Computed values

HSEsol run on SrCuGa2Al (I-4m2), Ni substituting for Cu, 1 in 5 finished: electronic density of states near the Fermi level (within about 0.4 eV) = 0.339 states/eV per atom
DFT (LDA) run on Cd2ZnS2Te (P3m1) (remark: doubtful: it includes the strain energy of another functional's geometry) finished: formation energy from the elements = -0.49 eV atom⁻¹
HSEsol run on Au2Nb (P6/mmm), Y replacing Nb, 1 out of 9 finished: electronic density of states near the Fermi level (within about 0.4 eV) = 0.240 states/eV per atom
DFT (LDA) run on SnMg7 (I4/mmm), Al replacing Sn, 1 out of 9 finished: electronic density of states near the Fermi level (within about 0.4 eV) = 0.397 states/eV per atom
DFT-PBEsol run on AlZnCoRh (F-43m), neutral vacancy on the Al sublattice, 32-atom simulation cell finished: electronic density of states near the Fermi level (within about 0.4 eV) = 0.924 states/eV per atom, spin polarization near the Fermi level = -17.43 %, cell spin magnetic moment = 1.354 μB, maximum spin magnetic moment on a single atom = 0.402 μB
DFT-HSE06 run on Zn2AgSr3Ba3 (P31m), neutral Sr-on-Ba antisite defect, 27-atom simulation cell finished: electronic density of states near the Fermi level (within about 0.4 eV) = 0.994 states/eV per atom
BEEF-vdW run on Cd3Hg2Se5 (R3m), (11-20) surface, 8.6 Å film (remark: doubtful: it includes the strain energy of another functional's geometry) finished: E_surf = 0.25 J m-2
WC run on Hf2PtGa2 (C2/m) finished: electronic density of states near the Fermi level (within about 0.2 eV) = 0.676 states/eV per atom
MACE-MPA-0 (machine-learned potential) run on MgSiO3 (magnesium metasilicate) (Imm2), neutral vacancy on the O sublattice (site 4 of 4), 30-atom supercell, elemental reference states finished: formation energy = 6.92 eV
DFT-r2SCAN run on ordered InP0.25As0.75 (R-3m), neutral vacancy on the In sublattice (next to 6 As), 32-atom supercell, elemental reference states finished: formation energy = 2.10 eV
DFT-r2SCAN run on MgMoFe4 (F-43m), neutral H interstitial, 24-atom cell, from the pure elements (remark: doubtful) finished: formation energy = 0.20 eV
DFT-PBEsol run on Al4Ni2CoIr (R-3m), Pd replacing Ir, 1 out of 4 (remark: doubtful: two programs disagree under PBEsol) finished: cell spin magnetic moment = 2.388 μB
GAM run on InSiTe3 (P-31m), two-dimensional (2D) nanosheet, 1-layer slab finished: effective mass of electrons = 0.35 m_0
HISS run on CdTlSbBr6 (P312), (11-20) surface plane, 3.6-Å-thick slab finished: ionization potential = 7.10 eV
evGW0@r²SCAN run on CsH6AsC2Se2 (C2/c) finished: computed largest eigenvalue gap in the neighborhood of the Fermi level = 5.066 eV, computed HOMO-LUMO energy gap ΔEHL = 5.066 eV
DFT-HSE06 run on RhRuLaAs2 (I-4m2), neutral Rh-on-La antisite defect, 25-atom simulation cell finished: electronic density of states near the Fermi level (within about 0.4 eV) = 0.359 states/eV per atom
DFT (LDA) run on In3Ir (P42/mnm), Hg replacing In (2-fold site), 1 out of 24 finished: electronic density of states near the Fermi level (within about 0.4 eV) = 0.341 states/eV per atom
DFT-r2SCAN run on MnRbP (P4/nmm), neutral vacancy on the Mn sublattice, 24-atom simulation cell finished: electronic density of states near the Fermi level (within about 0.4 eV) = 0.456 states/eV per atom, spin polarization near the Fermi level = -7.78 %, cell spin magnetic moment = 12.71 μB, maximum spin magnetic moment on a single atom = 2.860 μB
HSE06+D3(BJ) run on AtBr2Cl (Cmc21) finished: cell volume per atom = 33.0 Å3/atom
DFT-r2SCAN run on NbZr3C2N2 (P-6m2), neutral vacancy on the C sublattice, 32-atom simulation cell finished: average outward relaxation of the first-neighbor shell around the defect = 0.022 angstrom, maximum displacement of a host atom from its unrelaxed position = 0.121 angstrom
r²SCAN+SOC run on Al6Cu4NiRu (P4mm), neutral Ru-on-Cu antisite defect (site 2 of 4), 48-atom supercell, elemental reference states (remark: doubtful: it includes the strain energy of another functional's geometry) finished: formation energy = -1.89 eV
r²SCAN+rVV10 run on TiTaO4 (P2/c) finished: formation energy from the elements = -3.19 eV atom⁻¹
DFT-r2SCAN run on V5Ru3 (Cmmm) finished: cell volume per atom = 13.3 Å3/atom
rev-vdW-DF2 run on Nb2HfSe6 (C2/m), two-dimensional (2D) nanosheet, 2-layer stack finished: electronic density of states near the Fermi level (within about 0.2 eV) = 0.590 states/eV per atom